Ag4 Hg1 (space group Immm, No. 71) by DFT (LDA) -> density of states within about 0.2 eV of the Fermi energy 0.275 states/eV per atom
Hf1 Pd1 Rh2 (space group P4/mmm, No. 123) by DFT (PBEsol) -> bulk elastic modulus 231 GPa
ordered Mg<sub>0.4</sub>Cd<sub>0.6</sub>S (space group R3m, No. 160), -0.75% isotropic strain within the (0001) plane by DFT (r2SCAN) (remark: without LO-TO splitting) -> highest-frequency Γ mode without LO–TO splitting 397 cm^-1
GaAl2N3 (space group P3m1), -1% biaxial strain in the (0001) plane by DFT (PBEsol) -> volume per atom 11 Å³ per atom
La2 Nb1 O8 V1 (space group I-4m2, No. 119) by PBEsol+U (remark: doubtful) -> m<sub>h</sub>* (harmonic average over directions) 4.445 m0
Ag1 C4 K3 N4 (space group R3c, No. 161) by hybrid DFT (HSE06) -> calculated bandgap energy 5.9 eV
HP-Bi<sub>2</sub>O<sub>3</sub>, -0.8% isotropic strain within the (0001) plane by r2SCAN0+SOC -> calculated bandgap energy 3.7 eV; vs measured: unstrained Bi2O3 (α): band gap 2.85 eV (indirect)
Ca1 Co1 Ga1 La1 (space group F-43m, No. 216) by DFT (PBEsol) (remark: not the ground state) -> Debye temperature from elastic constants 215.7 K
Ag1 Ca1 Sn1 (space group C2, No. 5) by MACE-MPA-0 (machine-learned potential) -> ω<sub>max</sub>(Γ) of the simulation cell 164.2 cm^-1
Sc3SnTe2 (space group Immm) by DFT (r2SCAN) -> calculated bandgap energy 0.0 eV
ZrTi3N4 (space group I4/mmm) by SG4 (remark: doubtful: it includes the strain energy of another functional's geometry) -> enthalpy of formation -1.8 eV atom⁻¹
C3 N1 Ti2 V2 (space group Cmmm, No. 65) by DFT (r2SCAN) -> enthalpy of formation -1.0 eV atom⁻¹